Computed values

[r²SCAN+rVV10] otherwise H-covered 3C-SiC(001)-2×1, band of the Si-H stretch of SiH bonded to two C and Si (one mode per cell) at the reacting site after the step C2H2(g) → C2H2* (at the two atoms of one dimer (bare Si and bare Si)), 1.5 nm² cell (remark: not checked against measurements; the product may have lower forms): I_IR per cell (E ⊥ surface) = 12 km/mol
[r²SCAN+rVV10] H-terminated Ge(110) (apart from the reaction site), band of the bend of SH bonded to Ge (one mode per cell) at the reacting site after the step H2S(g) → SH* + H* (at two bonded surface atoms (bare Ge and bare Ge)), cell area 1.4 nm² (remark: not checked against measurements; this method's intensities are noisy on Si and Ge, and weak ones by twofold or more; the product may have lower forms): I_IR per cell (E ⊥ surface) = 0.1 km/mol
[DFT-PBEsol] Q³ α-cristobalite SiO2(101) surface (4.9 SiOH nm⁻²), band of the O-H stretch of OH bonded to two Hf (one mode per cell) at the reacting site after the step Hf-O-H* + HfCl4 → Hf-O-HfCl3* + HCl (earlier: HfCl4 binds at O-H and loses Cl as HCl, then H2O replaces the grafted group's Cl with OH, releasing HCl (three times)), cell area 1.6 nm² (remark: not checked against measurements; the product may have lower forms): I_IR per cell (E ⊥ surface) = 0.5 km/mol
[DFT-PBEsol] β-Si3N4(0001) with 6.0 NH2 and 6.0 NH per nm², band of the bend of CH bonded to two C and Hf (the 2nd highest in wavenumber of 5 such; 3 modes per cell) at the reacting site after the step N-H* + Hf(MeCp)2Me(OMe) → N-Hf(MeCp)2(OMe)* + CH4, 1.5 nm² cell (remark: not checked against measurements; the product may have lower forms): I_IR per cell (E ⊥ surface) = 1.2 km/mol
[r²SCAN+rVV10] Ru(0001) with no preadsorbed species, band of the rock of CH3 bonded to N (mixed with the skeletal bend at N bonded to two C and two Ru; Hf-N stretch of N bonded to two C and Hf; the 4th highest in wavenumber of 4 such; 2 modes per cell) at the reacting site after the step Hf(NMe2)4 → Hf(NMe2)3* + NMe2*, cell area 1.0 nm² (remark: not checked against measurements; the product may have lower forms): I_IR per cell (E ⊥ surface) = 5.0 km/mol
[r²SCAN+rVV10] surface-hydroxylated α-Al2O3(0001) with bridge-bonded OH at an areal density of 15.3 nm⁻², band of the O-H stretch of OH bonded to two Al (the lower in wavenumber of 2 such; 3 modes per cell) at the reacting site before the step O-H* + MoF6 → O-MoF5* + HF, cell area 1.4 nm² (remark: not checked against measurements): I_IR per cell (E ⊥ surface) = 23 km/mol
[DFT-PBEsol] H-terminated Si(110) (apart from the reaction site), band of the Si-H stretch of SiH3 bonded to Si (2 modes per cell) at the reacting site after the step Si2H6(g) → Si2H5* + H* (at two bonded surface atoms (bare Ge and bare Ge)), cell area 1.3 nm² (remark: not checked against measurements; the product may have lower forms): I_IR per cell (E ⊥ surface) = 60 km/mol
[DFT-PBEsol] H-saturated Si0.5Ge0.5(100)-(2×1) with one H per dimerized surface atom, band of the bend of GeH bonded to Ge and two Si (2 modes per cell) at the reacting site before the step Si-H* + Hf(NMe2)4 → Si-Hf(NMe2)3* + HNMe2, cell area 1.2 nm² (remark: not checked against measurements; one random arrangement of the alloy): I_IR per cell (E ⊥ surface) = 0.3 km/mol